Calculated properties

According to LAK + defect scattering theory, Ar on Co's site in CoSi2 (Fm-3m) (remark: not checked against measurements) has a residual resistivity in the dilute limit of 20.8 μΩ cm per at.%.
At the HSE06 (relaxed in HSE06) level, H at an interstitial site in amorphous In-Ga-Zn oxide (In:Ga:Zn = 2:3:1 at. ratio) (structure 5, 174 atoms per cell) (remark: a learned potential made the glass; not checked against measurements; the RPA puts such levels lower in energy) shows a transition level below conduction band (+1/-1, between each charge's most stable site, counting only the hydride at -1) of -0.84 eV and a transition level below conduction band (+1/-1, between each charge's most stable site) of -0.68 eV.
According to r²SCAN+rVV10//rev-vdW-DF2, O2 on O-precovered Rh(111) (11.9 O/nm²) (simulation cell of 1.01 nm² in the surface plane) (remark: the same calculation in rev-vdW-DF2 missed its lab check on clean surfaces; an adsorbed state may be short-lived; the slab's lower magnetic state isn't used) has a change in adsorption energy from the clean surface (positive if weaker) of 1.27 eV.
According to collision-limit rate theory on CCSD(T)//ωB97X-D3(BJ), the protonolysis channel of the gas-phase RhCl(CO)2 + (CH3)3CNH2 reaction leading to Rh((CH3)3CNH)(CO)2 + HCl (remark: the same calculation in ωB97M-V missed its lab check on rates; no saddle was found, and the real rate may be far lower; the pair may be trapped as a complex) has a log10 of an upper bound on the rate constant in cm³ molecule⁻¹ s⁻¹ (100 °C, high-pressure limit) of -18.5, a log10 of an upper bound on the rate constant in cm³ molecule⁻¹ s⁻¹ (200 °C, high-pressure limit) of -17.0, a log10 of an upper bound on the rate constant in cm³ molecule⁻¹ s⁻¹ (300 °C, high-pressure limit) of -16.0 and a log10 of an upper bound on the rate constant in cm³ molecule⁻¹ s⁻¹ (400 °C, high-pressure limit) of -15.2.
According to HSE06, lutetium-doped wurtzite GaN (8.33% of cation sites) (fully relaxed, single Ga44Lu4N48 SQS) (remark: this method missed its lab check) has a calculated band gap (counting any defect levels) of 3.21 eV.
At the PBEsol on HSE06 geometries level, antimony substituting for nitrogen (SbN) in wurtzite GaN (P6_3mc, #186) (charge +1, spin 1/2, about C1 symmetry, nucleus: Ga with 3 N at 1.89 to 1.91 Å and 1 Sb at 2.48 Å, 2.48 Å from the atom with the most spin) (remark: the isotropic part lacks core polarization) shows an isotropic ⁶⁹Ga hyperfine coupling a of -17.4 MHz and an axial ⁶⁹Ga hyperfine coupling b (A∥ = a + 2b) of 36.1 MHz.
At the optB88-vdW//rev-vdW-DF2 level, the reaction SiHCl* → SiH* + Cl* on Ni-terminated δ-Ni2Si(100) (axes b < a < c) (remark: the same calculation in rev-vdW-DF2 missed its lab check) shows an activation barrier from the adsorbed reactant of 0.24 eV.
At the r²SCAN + T-matrix and Boltzmann transport level, C on Al's site in wurtzite AlN (P63mc) (neutral, 1 unpaired electron, C relaxed off the site, 1e20 defects/cm³) (remark: this method missed its lab check; leaves out scattering by the defect's spin or reorientation) shows a mean phonon-defect scattering rate (2 THz) of 0.29 ns⁻¹, a mean phonon-defect scattering rate (3 THz) of 1.5 ns⁻¹, a mean phonon-defect scattering rate (4 THz) of 5.3 ns⁻¹, a mean phonon-defect scattering rate (6 THz) of 85 ns⁻¹, a mean phonon-defect scattering rate (8 THz) of 100 ns⁻¹ and a mean phonon-defect scattering rate (12 THz) of 120 ns⁻¹.
According to PBEsol + Boltzmann transport with a constant mean free path, thiospinel CuCo2S4 (crystal structure from r2SCAN) (remark: the same calculation in r2SCAN missed its lab check) has an apparent carrier density from the size of the mean Hall coefficient at 295 K of 3.23 ×10²² cm⁻³ and a Hall mobility at 295 K per nm of mean free path of 0.922 cm²/(V s).
At the r²SCAN+rVV10 on rescaled rev-vdW-DF2 geometries level, interstitial hydrogen just below the silicon-terminated (112) surface of tetragonal WSi2 (1.2 hydrogen atoms per nm², in the most stable of the sites lying 2.15 to 4.3 Å under the surface) (remark: the same calculation in rev-vdW-DF2 missed its lab check on pure metals) shows an absorption energy (H taken from gaseous ½ H2, negative if exothermic) of 1.03 eV and an energy relative to H on the surface of 1.78 eV.
According to PBEsol, the band of the Si-H stretch of SiH bonded to three Si (one mode per cell) at the reacting site after the step Si2H6(g) → Si2H5* + H* (at the two atoms of one dimer (bare Si and bare Si)) on H/Si(001)-(2×1) (fully covered apart from the reacting sites) (lateral cell size 2.4 nm²) (remark: not checked against measurements; the product may have lower forms) has an infrared intensity (per cell, field normal to the surface) of 9.4 km/mol.
At the r²SCAN+rVV10 with HSE06 band edges level, phosphorus substituting for tungsten (PW) in 2H-WSe2 (remark: a less sure level; this method missed its lab check on levels) shows a zero phonon line (electron capture at charge 0) of 0.97 eV, a relaxation energy (electron capture at charge 0) of 0.04 eV and an emission width at 300 K (electron capture at charge 0) of 0.11 eV.
At the r²SCAN+rVV10 level, a surface Ir atom (bonded to H and 9 Ir, and to B of the adsorbate; 0.1 Å above the adsorbate-free surface's top heavy atom; one of 3 alike) beside intact adsorbed BH3 on bare Ir(111) surface (at a coverage of 0.98/nm²) (remark: at best metastable, as a reacted form is lower) shows a bond length Ir-H of 1.80 Å, a shortest bond length Ir-Ir of 2.68 Å, a longest bond length Ir-Ir of 2.81 Å and a bond length Ir-B (to the adsorbate) of 2.12 Å.
According to RPBE on r²SCAN+rVV10 geometries, a short-circuited metal-ferroelectric-metal capacitor with (001)-oriented Pca21 Hf0.5Zr0.5O2 and VN(110) electrodes (8 cation planes thick, ordered alloy, rock-salt VN strained to fit the film, single domain, polarization counted from cubic fluorite) (remark: the same calculation in r2SCAN+rVV10 missed its lab check; the electrode is strained by up to 6.4%; an electrode reconstructed; an interface reacted; includes any change in the interface's bonding) has a change in the electron barrier on polarization switching (pointing away from the electrode minus toward it) of 0.28 eV.
According to r2SCAN, amorphous TiB2 (without spin) (remark: not checked against measurements; a learned potential made the glass; rough, from one cell) has a bulk modulus of 210 GPa.
At the ωB97M-V//ωB97X-D3(BJ) level, the gas-phase dissociative electron attachment e⁻ + C6F14 → n-C3F7⁻ + n-C3F7 (parent molecule: perfluorohexane) (remark: not checked against measurements) shows a thermochemical threshold energy at 0 K of 1.61 eV.